First-principles data

Compound	Space group	System	Functional	Remark	Result
a-BN with sp² hybridization	-	one HF molecule, most stable site in a single supercell, center 2.66 Å from the nearest unperturbed host atom, shortest guest–host distance d(H–N) = 1.68 Å, static	r2SCAN+rVV10	the glass is a bond-switching model; for the intact gas, which may also react with the glass	harmonic wavenumber ν̃ of the highest-frequency guest mode in a rigid glass matrix 3000 cm⁻¹; ω_harm of the guest (2nd highest mode, fixed host) 940 cm⁻¹; harmonic wavenumber ν̃ of the 3rd highest guest mode in a rigid glass matrix 880 cm⁻¹; guest harm. vib. freq. (4th highest, glass fixed) 200 cm⁻¹; guest harm. vib. freq. (5th highest, glass fixed) 110 cm⁻¹; guest harm. vib. freq. (6th highest, glass fixed) 50 cm⁻¹
amorphous InGaZnO4 of low density (4.75 g/cm³)	-	O atom (bonded to 1 In, 1 Ga and 1 Zn; 3.70 Å from the defect) at interstitial H (charge +1; as a hydroxyl; nearest metals Zn at 2.3 Å, Zn at 2.4 Å, In at 2.6 Å, Zn at 2.7 Å and Ga at 2.9 Å)	LAK on r2SCAN geometries	such values missed their lab check; a learned potential made the glass	¹⁷O quadrupolar coupling constant C_Q -2.04 MHz
quartz (silicon(IV) oxide)	P3221	Pd_{i}, in the energetically most favorable arrangement on its migration route	DFT-HSE06	a rival form or path lies close; not checked against measurements	defect relaxation volume for q = 0 17.4 Å³
bare Ru(0001)	-	reaction NH3 → NH2* + H* (dissociative adsorption), 1.01 nm² cell	r2SCAN+rVV10	not checked against measurements	adsorption energy before reaction, E(adsorbed) − E(separated) -1.29 eV; reaction energy ΔE, separated reactants → product -1.50 eV